Computed values

Within HSE06@PBE, Mo4S3Se5 (space group P3m1) is found to have a theoretical minimum direct band gap of 1.438 eV.